Simulation summary

Calculations on the recoil ejection of H from the surface of Si(100)-(2×1), with one H on each dimer atom (kick along the outward normal to the H atom, which has 1 H-Si bond to the surface and is outermost, 1.18 nm² cell at 0 K, one trajectory after a recoil of 3.724 eV) with r2SCAN molecular dynamics yield a peak restoring force on H of 2.88 eV/Å, a displacement of H along the outward surface normal at the maximum restoring force of 0.53 angstrom, an emission angle with respect to the normal at the moment the hydrogen escapes the surface of 26 degrees, an in-plane kinetic energy of H on leaving the surface of 0.05 eV, a substrate kinetic energy as the hydrogen atom escapes from the surface of 0.03 eV and a maximum displacement magnitude among slab atoms when the H recoil has just cleared the surface of 0.07 angstrom.